First-principles data

NbV2Pb6 (C222) | r2SCAN | V/N 24.1 Å³/atom
ScNbCo4 (F-43m) | r2SCAN | V/N 12.6 Å³/atom